Calculated properties

| Compound | Case | Method | Remark | Result |
|---|---|---|---|---|
| O_i in a-In-Ga-Zn-O (In:Ga:Zn = 1:1:4) | at a site where it rests at charge 0 as a peroxide ion, with O bonded to Zn at 2.09 Å, Zn at 2.48 Å, In at 2.58 Å, and O bonded to Zn at 2.07 Å, In at 2.20 Å, In at 2.23 Å | HISS | a learned potential made the glass; not checked against measurements, and a related check on crystals missed; one site in one model | E_CBM - E(0/−2) 1.42 eV; E(0/−2) - E_VBM 1.86 eV |
| monoclinic hafnium dioxide | technetium incorporated on the hafnium sublattice, net spin 1 μB at charge +2 and 2 μB at charge +1 | DD-r2SCAN | such values missed their lab check | E_rel (q = +2, from the q = +1 geometry) 0.94 eV; dimensionless Huang–Rhys coupling constant S for the defect relaxing in charge state +2 from its charge +1 geometry 23; 1D effective phonon energy ħΩ, charge +2, +2/+1 CCD 34 meV; E_rel (q = +1, from the q = +2 geometry) 1.03 eV; dimensionless Huang–Rhys coupling constant S for the defect relaxing in charge state +1 from its charge +2 geometry 26; 1D effective phonon energy ħΩ, charge +1, +2/+1 CCD 34 meV |
| first intermediate in the aqueous cleavage of the Si-N bond of Si(NH2)2F-N(SiH3)2 (a cluster model of silicon nitride) by acid hydrolysis with H3O⁺ | 3 further explicit waters, etchant at 1 mol/L, associative path; at this point: adduct | B3LYP-D4/C-PCM | - | silicon–nitrogen separation along the bond to the leaving group 1.736 Å; d(Si–O) of the new bond 1.853 Å; bond angle between the newly attached and departing groups 93 deg |
| rhombohedral yttrium oxyfluoride | interstitial Si atom (Si_i) | DD-RSH-CAM | the guest may have taken a host atom's site; this charge state isn't settled | r_min(Si–O), charge state q = +4 1.62 Å |